Computed values

transition-state theory on HSE06-D3(BJ)//r²SCAN+rVV10 gives the reaction O-H* + Hf(MeCp)2Me(OMe) → O-Hf(MeCp)2Me* + MeOH (Hf(MeCp)2Me(OMe) = methoxo(methyl)bis(methylcyclopentadienyl)hafnium) on amorphous HfO2 with 6.7 OH per 100 Å² of surface (in-plane cell area 1.19 nm², pressure of the gas 10 Pa) (remark: not checked against measurements; one patch of a glass that a learned potential made) an Ea,des of the gaseous product at 250 °C (Arrhenius) of 0.54 eV and a log10 k_des (k_des in s⁻¹) for the gaseous product at 250 °C of 10.5. transition-state theory on optB88-vdW//r²SCAN+rVV10 predicts that the reaction OH* + Hthd → thd* + H2O (Hthd = 2,2,6,6-tetramethyl-3,5-heptanedione (enol)) on amorphous SiO2 with 4.1 OH per nm² (1.45 nm² cell, gas at 10 Pa) (remark: not checked against measurements; one patch of a glass that a learned potential made; the slab has a lower form) has an Ea,des of the gaseous product at 250 °C (Arrhenius) of 0.30 eV and a log10 k_des (k_des in s⁻¹) for the gaseous product at 250 °C of 12.7.